## Cs2PdAu2 (space group Cmcm)
r2SCAN+rVV10 results
net magnetic moment μ: 0.00 μB/atom

## Ag2PdCl4 (space group Cmce)
r2SCAN+rVV10 results
net magnetic moment μ: 0.00 μB/atom

## Ni29Al5P5 (space group Pmmm)
DFT (r2SCAN) results
remark: the magnetic order is undecided
net magnetic moment μ: 0.04 μB/atom

## orthorhombic NaZr$_{2}$N$_{3}$ (space group #71)
DFT-PBEsol results
net magnetic moment μ: 0.00 μB/atom